First-principles data

Crystal	Space group	System	Method	Calculated bandgap energy [eV]
(110) Ti₂NbCo surface	P4/mmm	8.5 Å thin film	r2SCAN meta-GGA	0.00
TaNb2C3	P4/nmm	(100) surface, 9.4 Å film	HSE06 hybrid DFT	0.00
Rb₂PdCl₃I	Amm2	-	WC	1.17
ZrTiVN₄	Cmc2₁	-	HSE06 hybrid DFT	0.00